Computed values

[DFT-PBEsol] Fe2 Os1 P4 Ru1 (Pm, #6): enthalpy of mixing ΔH_mix from the Pmc21 end members RuFeP2 and OsFeP2 = -2.442 meV per atom, isotropic Poisson ratio (VRH) = 0.277, longitudinal sound speed in the polycrystalline material = 6.711 km/s, aggregate shear-wave velocity VS = 3.727 km/s, ΘD (elastic) = 538.2 K